Simulation summary

Calculations on the Ge_{Al}–Mg_{Al} center in wurtzite AlN (charge +1, spin 1/2, about Cs symmetry, nucleus: Al with 4 N at 1.87 to 1.91 Å, 1.91 Å from the atom with the most spin, mean of 2 alike) with DD-PBE0 on HSE06 geometries yield a ²⁷Al CQ of 5.87 MHz and a Voronoi spin population of the atom of -0.004 electrons.